1. boron adatom on niobium (110): r2SCAN+rVV10 distance to the nearest Nb atom (at the easiest hop's saddle) 2.12 Å, height above the clean surface's outermost atom (at the easiest hop's saddle) 1.26 Å, Bader charge (at the easiest hop's saddle) -0.95 e, magnitude of its Hirshfeld spin moment (at the easiest hop's saddle) 0.00 μB
2. individual tungsten adatom on a two-monolayer pseudomorphic niobium film on Mo(110): r2SCAN+rVV10 (remark: the added element's arrangement is assumed) distance to the nearest Nb atom (at its lowest site) 2.45 Å, height above the clean surface's outermost atom (at its lowest site) 1.73 Å, Bader charge (at its lowest site) -0.56 e, magnitude of its Hirshfeld spin moment (at its lowest site) 0.00 μB